Simulation summary

GaAs [F-43m], Be on Ga's site at the Ga core of the perfect 60° dislocation, Burgers vector 1/2⟨110⟩, line along ⟨110⟩, glide plane (111), core structure: glide set, with a 5/7 ring and a single period, one defect per 16.0 Å of line
functional: r2SCAN meta-GGA
nearest-neighbour distance of Be in the bulk, charge state -1: 2.29 angstrom
Löwdin charge of Be in the bulk, charge state -1: 1.36 e

extra Be atom in porous organosilicate glass (SiCOH) with two methyl groups to three Si, for q = +1, averaged over cells with only the lowest-energy site of each counted
functional: r2SCAN meta-GGA
remark: this method missed its lab check; the glass is a bond-switching model
d_min(Be–X), X = any neighbouring atom: 1.44 angstrom